Task: estimate the ωB97X result for Pb3Zn2S5 [Cm, monoclinic].
Answer: theoretical maximum bandgap in the neighbourhood of the Fermi energy 5.534 eV and theoretical energy gap between occupied and unoccupied states 5.534 eV

Q: What does HSE06+D3(BJ) give for a Tl-for-Cd substitution (TlCd) (site 1 of 5) in Cd5STe4 [Cm, monoclinic] (1 out of 15) (remark: doubtful: the cells may be in different spin or electronic states, so their differences needn't come from the stated change)?
A: The theoretical maximum bandgap in the neighbourhood of the Fermi energy is 0.641 eV.

Q: What does HSE06 give for a Ge-for-Ga substitution (GeGa) (site 1 of 2) in Sc3GaO6 [R-3, rhombohedral] (1 out of 4)?
A: The theoretical maximum bandgap in the neighbourhood of the Fermi energy is 6.031 eV and the theoretical energy gap between occupied and unoccupied states is 0.000 eV.

Task: estimate the PBEsol result for a neutral Ti antisite on the Al site (TiAl) in BaAl2Ti2O8 [P-3, trigonal] (periodic cell with 26 atoms).
Answer: theoretical maximum bandgap in the neighbourhood of the Fermi energy 4.139 eV and theoretical energy gap between occupied and unoccupied states 0.000 eV

Q: What does PBEsol give for a P-for-O substitution (PO) (4-fold site) in strontium stannate [Imma, orthorhombic] (x_P = 4.17%) (remark: doubtful)?
A: The theoretical maximum bandgap in the neighbourhood of the Fermi energy is 0.291 eV.
As measured, undoped SrSnO3 (Pnma) has a band gap of 3.93 eV.

Q: What does PBE0 give for a neutral Al-on-In antisite (site 3 of 3) in In5AlP6 [Pmm2] (24-atom cell)?
A: The theoretical maximum bandgap in the neighbourhood of the Fermi energy is 2.421 eV and the theoretical energy gap between occupied and unoccupied states is 2.421 eV.

Task: estimate the HSE06 result for a Ge-for-Ga substitution (GeGa) (site 2 of 3) in In3Ga3PAs5 [Cm, monoclinic] (x_Ge = 11.1%).
Answer: theoretical maximum bandgap in the neighbourhood of the Fermi energy 0.392 eV and theoretical energy gap between occupied and unoccupied states 0.000 eV

Task: estimate the PBE0 result for TiSn3S8 [R-3m].
Answer: theoretical maximum bandgap in the neighbourhood of the Fermi energy 2.125 eV and theoretical energy gap between occupied and unoccupied states 2.125 eV

Task: estimate the HSE06 result for a neutral missing La atom (VLa) in La2CoCrO6 [R-3, rhombohedral] (periodic cell with 40 atoms).
Answer: theoretical maximum bandgap in the neighbourhood of the Fermi energy 1.004 eV, theoretical energy gap between occupied and unoccupied states 1.004 eV, total magnetization of the cell 9 μ_B and largest atomic spin magnetic moment 2.445 μ_B

Q: What does HSE06+D3(BJ) give for a neutral missing C atom (VC) in HgC4N2H4Br2 [C2/m, monoclinic] (periodic cell with 26 atoms)?
A: The theoretical maximum bandgap in the neighbourhood of the Fermi energy is 1.935 eV, the theoretical energy gap between occupied and unoccupied states is 1.935 eV and the largest atomic spin magnetic moment is 0.749 μ_B.

Q: What does r²SCAN give for a Te-for-P substitution (TeP) in chalcopyrite cadmium silicon phosphide (1 out of 16)?
A: The theoretical maximum bandgap in the neighbourhood of the Fermi energy is 1.432 eV and the theoretical energy gap between occupied and unoccupied states is 0.000 eV.
When undoped CdSiP2 (chalcopyrite, I-42d) is measured, the band gap is 2.2 eV (0 K).

Q: What does HSE06 give for a neutral missing H atom (VH) (site 1 of 3) in KH3O2 [P2_1/c, monoclinic] (periodic cell with 24 atoms)?
A: The theoretical maximum bandgap in the neighbourhood of the Fermi energy is 3.313 eV, the theoretical energy gap between occupied and unoccupied states is 3.313 eV, the total magnetization of the cell is 1 μ_B and the largest atomic spin magnetic moment is 0.290 μ_B.